Q: What does vdW-DF3-opt2 give for Cu9Al2In (Immm)?
A: The DOS near EF (about ±0.4 eV) is 0.262 states/eV per atom.

Q: What does r2SCAN+rVV10 give for Ga2Te4S (C2/m) (remark: doubtful: it includes the strain energy of another functional's geometry)?
A: The formation energy is -0.20 eV per atom.

Task: estimate the DFT (r2SCAN) result for a (010)-oriented Ag2 As1 S4 Tl1 surface (I222) (16.9-Å-thick slab) (remark: doubtful: the cells may differ in a second way, such as a distortion that only some of them made, so their differences needn't come from the stated change).
Answer: ionization potential (IP) 5.44 eV

Task: estimate the DFT (r2SCAN) result for Al substituting for Si in Sn3Ge8Si (P3m1) (1 in 4) (remark: doubtful).
Answer: substitution energy -0.29 eV